| Crystal | Symmetry | Case | Method | Remark | Result |
|---|---|---|---|---|---|
| orthorhombic YbPdZn (0 0 1) surface | No. 62 | 15.6 Å thin film | DFT-r2SCAN | - | mean distance to the nearest neighbour 2.688 Å; distance between the film's outermost nuclei 14.54 Å; shortest distance between two atoms 2.535 Å |
| CaFe2SiP | - | (100)-oriented slab, ~8 Å thick, outermost Ca replaced by Ba | DFT-PBEsol | - | mean distance to the nearest neighbour 2.363 Å; height between the outermost atoms 6.829 Å; distance from a replaced site to the nearest atom of the rest of the film 3.214 Å |
| VIr5 | Cmmm | (100) surface, 3.8 Å film | DFT-r2SCAN | - | mean distance to the nearest neighbour 2.496 Å; distance between the film's outermost nuclei 1.844 Å; shortest distance between two atoms 2.446 Å |
| rhombohedral Pt4B (0001) surface | No. 166 | 5.3 Å thin film | DFT-r2SCAN | - | mean distance to the nearest neighbour 2.293 Å; distance between the film's outermost nuclei 2.958 Å; shortest distance between two atoms 2.181 Å |
| MgIrAgIn | F-43m | (110) surface, 9.1 Å film | DFT-r2SCAN | - | mean distance to the nearest neighbour 2.736 Å; distance between the film's outermost nuclei 7.351 Å; shortest distance between two atoms 2.646 Å |
| Sc2HfGa | - | (110) film, about 9 Å thick (on the ordered crystal's own axes), with Al for the outermost Ga | DFT-PBEsol | - | mean distance to the nearest neighbour 2.900 Å; height between the outermost atoms 6.915 Å; distance from a replaced site to the nearest atom of the rest of the film 2.925 Å |
| monoclinic Ti3Sn2N5 (1 0 0) surface | No. 12 | 15.0 Å thin film | DFT-PBEsol | - | mean distance to the nearest neighbour 2.008 Å; distance between the film's outermost nuclei 16.37 Å; shortest distance between two atoms 1.872 Å |
| cubic Na3LiCa4Tl4Sn4 | No. 215 | - | DFT-r2SCAN | doubtful: the k-mesh, or the interpolation on it, may be too coarse | mean distance to the nearest neighbour 3.179 Å; mean distance from Na to its 8 nearest neighbours 3.352 Å; mean distance from Li to its 8 nearest neighbours 3.089 Å |